[DFT (LDA)] In4 La3 Mg2 (C2/m, monoclinic) (remark: doubtful: it includes the strain energy of another functional's geometry): formation energy = -0.5 eV per atom
[AM05] Ni2 Sc2 Si1 (C2/c, monoclinic), (010) surface plane, film thickness 5.0 Å (remark: doubtful: it includes the strain energy of another functional's geometry): surface formation energy = 2.0 J m⁻²
[DFT-PBEsol] Hg1 Se6 Zn5 (R3, rhombohedral), neutral zinc interstitial (Znᵢ), 24-atom supercell, elemental reference states: formation energy E_f = 2.0 eV
[HISS] Li3 Na1 Np1 O5 (Cm, monoclinic): net spin moment = 0.1 μ_B/atom
[r2SCAN+rVV10] Si4 Sn1 (Cm, monoclinic), neutral silicon antisite on the tin site (Si_Sn), Sn-rich environment, 30 atoms per supercell: formation energy E_f = -0.4 eV
[DFT-r2SCAN] Te2 V3 (I4/mmm, tetragonal), neutral vanadium vacancy (Vac_V) (9-fold site), Te-rich environment, 25 atoms per supercell (remark: doubtful: it includes the strain energy of another functional's geometry): formation energy E_f = 1.3 eV
[DFT-PBEsol] Cl6 Cs2 Ir1 Na1 (P3̄m1, trigonal), selenium at the chlorine position (Se_Cl), substitution level 1/18: computed maximum gap around the Fermi energy = 1.422 eV, computed HOMO-LUMO energy gap ΔEHL = 0.095 eV
[MACE-MPA-0 (machine-learned potential)] Ti₂ZnN MAX phase, boron at the nitrogen position (B_N), substitution level 1/8: ΔE_sub = 3.0 eV
[DFT-HSE06] W2Ir9Pd (P4/mmm), Cu substituting for Pd, 1 in 4: mean density of states in a window of roughly ±0.4 eV centred on EF = 0.422 states/eV per atom
[DFT-PBEsol] Ga4 Ir3 Pt1 Sr2 (P4̄m2, tetragonal), silicon at the gallium position (Si_Ga) (site 1 of 3), substitution level 1/16: mean density of states in a window of roughly ±0.4 eV centred on EF = 0.386 states/eV per atom
[DFT-HSE06] Ga1 In9 Sn2 (P4/mmm, tetragonal), neutral tin antisite on the indium site (Sn_In) (site 2 of 4), 24-atom supercell: mean density of states in a window of roughly ±0.4 eV centred on EF = 0.445 states/eV per atom
[rVV10] S10 Sn2 Ti2 V1 (C2/m, monoclinic), 2D form, 1-layer: vacuum work function = 6.1 eV
[DFT-r2SCAN] SrCa2Al (P4/mmm), neutral Sr-on-Ca antisite, 32-atom cell: mean radial shift ⟨Δr⟩ of the defect's first neighbours (negative if inward) = 0.066 angstrom, maximum host-atom displacement = 0.185 angstrom
[AM05] Ca1 Ni1 Sr1 Zn1 (R3m, rhombohedral): mean density of states in a window of roughly ±0.2 eV centred on EF = 0.603 states/eV per atom
[DFT-r2SCAN] Cs2 H2 S4 Th1 (P1̄, triclinic), (110) surface plane, film thickness 6.5 Å: computed VBM–CBM gap = 2.9 eV
[DFT-PBEsol] Bi1 Ge1 Na1 Te3 (P3m1, trigonal), (112̄0) surface plane, film thickness 6.5 Å: surface formation energy = 0.4 J m⁻²